Computed values

PET-OMat-S (machine-learned potential) run on IrPt2Sn (P4/mmm) finished: mean atomic volume = 16 Å³/atom
GGA-PBEsol run on HfInNiPt (F-43m) finished: single-crystal elastic constant C44 = 75.04 GPa, Poisson's ratio (Hill) = 0.396
r²SCAN run on BaIr (R-3m) (remark: doubtful) finished: wavenumber of the lowest-lying optical phonon at the Brillouin zone centre (negative if imaginary) = 58.10 cm⁻¹
r²SCAN run on BaBiBrO2 (I4mm) finished: static k value = 19
GGA-PBEsol run on Cl4F2KPdRb2 (C2/m) finished: mean atomic volume = 25 Å³/atom
PBEsol+DMFT run on BaLaCoS4 (I4mm) finished: largest lasting magnetic moment of any d shell in the paramagnetic regime = 0.395 μ_B, instantaneous d-shell moment (maximum over sites) = 1.417 μ_B, effective mass enhancement = 1.309
r²SCAN run on Sc3PdAg2 (P4/mmm) finished: mean atomic volume = 19 Å³/atom
GGA-PBEsol run on Au2In2Se3Te (P1) finished: E_f = -0.2 eV atom⁻¹
GGA-PBEsol run on B4N3P (Cm), -1.5% biaxial strain in the (001) plane, other dimensions held finished: E(ε) − E(0) = 8.063 meV atom⁻¹, ⟨σ∥⟩ (tension positive) = -12.09 GPa
GGA-PBEsol run on Mg2Hg3S4Te (R3m) finished: wavenumber of the lowest-lying optical phonon at the Brillouin zone centre (negative if imaginary) = 19.86 cm⁻¹
GFN1-xTB (tight binding) run on CGe3 (Imm2) finished: mean density of states in a window of roughly ±0.4 eV centred on EF = 0.069 states/eV per atom, G_Hill = 50.05 GPa, Hill-averaged Young's modulus = 128.3 GPa, maximum zone-centre vibrational frequency of the computational cell = 517.9 cm⁻¹, mixing energy relative to Ge and C in the P63/mmc structure = 699.3 meV atom⁻¹, Poisson's ratio (Hill) = 0.282
v2-sregTM run on CuNbSe2 (P6_3mc) finished: mean density of states in a window of roughly ±0.2 eV centred on EF = 0.063 states/eV per atom
rev-vdW-DF2 run on Ag2S2SeSiTeZn (Cm) finished: maximum zone-centre vibrational frequency of the computational cell = 436.4 cm⁻¹
GGA-PBEsol run on PbSn3S4 (Cmmm) (remark: without LO-TO splitting) finished: maximum zone-center phonon frequency (no LO-TO splitting) = 235 cm⁻¹
HSE run on GaKSn (P6_3/mmc) finished: effective mass of electrons = 0.03 mₑ
HSE run on Cu2O4SiZn (C2/m) finished: effective mass of electrons = 0.52 mₑ
GGA-PBEsol run on SSc4Se3Te2 (C2) finished: effective mass of electrons = 0.43 mₑ
r²SCAN run on Hg3MgSSeTe2 (Pm) finished: mean Hg-site bond distance (CN = 4) = 2.734 Å
PET-OMat-S+D3(BJ) (machine-learned potential) run on GaAlP2 (C2/m) finished: κl,avg (300 K) = 29.44 W/mK, mean κ_lat of the monoisotopic crystal at T = 300 K = 30.17 W/mK
PET-MAD-S 1.6 (machine-learned potential) run on Cd3SeTe2 (P6_3mc) finished: mean atomic volume = 33 Å³/atom
rev-vdW-DF2 run on MgAuCuSn (F-43m) finished: mean density of states in a window of roughly ±0.2 eV centred on EF = 0.301 states/eV per atom, average band velocity magnitude at EF = 9.509 10⁵ m/s
optB88-vdW run on B2LaRu2 (Fddd) finished: mean atomic volume = 15 Å³/atom
MS1 run on Cd3PbS2Se2 (C2) finished: mean atomic volume = 30 Å³/atom
AK13 run on cubic CaSiO3 perovskite (Pm-3m), +2% uniaxial strain along [001], other dimensions held finished: relative permittivity εr (electronic contribution, averaged over directions) = 3.491, polarization-averaged long-wavelength refractive index = 1.868, birefringence (ne − no) = 0.008; vs experiment: unstrained CaSiO3 (wollastonite, P-1): refractive index 1.632 (at 589 nm, single listed value), size of the birefringence 0.014 (single crystal, at 589 nm)
PBEsol on HSE06 bands+SOC run on AlN4Sc3 (R-3m), -1% biaxial strain in the (0001) plane finished: one-third of the trace of the electron mobility tensor at 300 K = 778.3 cm2/V·s, mean mobility of electrons parallel to the strained plane at T = 300 K = 812.0 cm2/V·s, out-of-plane component of the electron mobility μn under in-plane strain (300 K) = 710.7 cm2/V·s, hole mobility at 300 K averaged over x, y and z = 416.8 cm2/V·s, average hole mobility in the strained plane at 300 K = 315.8 cm2/V·s, hole mobility μh normal to the plane of strain at 300 K = 618.7 cm2/V·s
r²SCAN run on MgZn5S3Se3 (P3m1), +2.4% biaxial strain in the (0001) plane finished: relative change in the (0001) interplanar spacing = -1.471 %
r²SCAN run on Ba3CaZn4Ge4 (C2/m) finished: mean atomic volume = 26 Å³/atom
HSE run on Ni3S (Cmcm) (remark: doubtful: it relaxed to a cell whose proportions differ from the given one's by over 8%) finished: mean density of states in a window of roughly ±0.2 eV centred on EF = 0.300 states/eV per atom
GGA-PBEsol run on AlB4Zr (Pmma), 2 + 2 superlattice finished: incompressibility = 224 GPa
MACE-MPA-0 (machine-learned potential) run on Li5AgCu4 (Cmmm) finished: mean atomic volume = 14 Å³/atom
GGA-PBEsol run on Ni2Sc3Zn (P4/mmm) finished: a = 3.173 Å, lattice parameter c = 9.602 Å, crystallographic density Dx = 5.457 g cm⁻³, mean nearest-neighbour distance = 2.730 Å, average distance between Ni and its 8 nearest neighbours = 2.714 Å
r²SCAN run on Hf3Ru4Sb4Zr (P-43m) finished: crystallographic density Dx = 10.12 g cm⁻³, mean nearest-neighbour distance = 2.721 Å, a = 6.292 Å, average distance between Hf and its 4 nearest neighbours = 2.721 Å, average distance between Zr and its 4 nearest neighbours = 2.736 Å